Simulation summary

crystal; space group; system; theory; result
cubic Cs2BaCaH6; Fm-3m, no. 225; -; r2SCAN; "density 3.23 g cm⁻³; energy relative to competing phases 44 meV per atom; cohesive energy 2.41 eV/atom"
monoclinic CsScSe2; C2/c, no. 15; As_{Se}; the study of a defect (r²SCAN, against HSE06's band edges); E_f(defect) at E_F = (E_V + E_C)/2 for the most favorable chemical potentials 1.48 eV
Li7MgCd4AlGe3O16; P1; -; HSEsol; E_f -1.99 eV/atom
monoclinic V2(OH)2C; C2/m, no. 12; (001) face; r²SCAN+D4; IP 1.59 eV
cubic Ca3PbS4; I-43m, no. 217; P_{S}; r²SCAN, against HSE06's band edges; "depth of the impurity acceptor level above the top of the valence band 0.75 eV; distance of the deepest charge transition level from the closer band edge 0.75 eV"
orthorhombic Ho2AlGe2; Immm, no. 71; -; r2SCAN; "modulus of rigidity 57 GPa; Young's modulus (Y) 141 GPa"
rhombohedral CsAl2Ti2F15; R-3c, no. 167; -; r2SCAN; "density 3.28 g cm⁻³; energy relative to competing phases 20 meV per atom; cohesive energy 5.23 eV/atom"
tetragonal RbHf2N3; I4/mmm, no. 139; (101) face; r2SCAN; IP 2.90 eV
rhombohedral Sb8Te3; R-3m, no. 166; -; r²SCAN+D4; "density 6.08 g cm⁻³; energy relative to competing phases 32 meV per atom; total DOS at the Fermi energy 0.08 per eV per atom"
NH4Cu2Mg2Br7; Pc; -; r2SCAN; cell volume per atom 22.2 Å³ per atom
tetragonal Hf2TaOs4In; P4/mmm, no. 123; -; r2SCAN; B_0 251 GPa
CaLa4Te4; I4/m; -; r2SCAN; B_0 43 GPa
CaLaGe3; Cmcm; -; PBEsol; cell volume per atom 23.6 Å³ per atom
monoclinic ZnPd(BO3)2; P2_1/c, no. 14; -; r²SCAN+rVV10; "density 5.30 g cm⁻³; energy relative to competing phases 45 meV per atom; cohesive energy 5.36 eV/atom"
orthorhombic Sc16PoTe8S15; Cmm2, no. 35; -; HSEsol; E_f -1.86 eV/atom
LaNbO4; I41/a; -; r²SCAN+rVV10; E_f -3.47 eV/atom
hexagonal ThB2; P6/mmm, no. 191; (11-22) face; r2SCAN; specific surface energy 1.88 J m⁻²
trigonal ScGeTe3; P-31m, no. 162; -; r2SCAN; "density 5.08 g cm⁻³; energy relative to competing phases -31 meV per atom; cohesive energy 3.72 eV/atom"
tetragonal Ti2GeO6; P4_2/mnm, no. 136; -; r2SCAN; calculated E_gap 1.77 eV
tetragonal In4AsP3; I-42m, no. 121; -; HSE06+D3; E_f -0.29 eV/atom
BaVF7; Pa-3; -; r2SCAN; E_f -3.37 eV/atom
tetragonal La4ThO5Te3; P4/nmm, no. 129; -; r2SCAN; cell volume per atom 22.4 Å³ per atom
Mg3Zr4N7; C2/m; -; r2SCAN; B_0 211 GPa
PaVO5; Pma2; -; r2SCAN; net magnetization 0.00 μB per atom